DFT results

NaLiPb2S3 (Cm)
functional: WC
remark: doubtful: the cell and its end members may not have kept one structure
energy of mixing from Na2Pb2S3 and Li2Pb2S3 in the C2/m structure: 18.63 meV/atom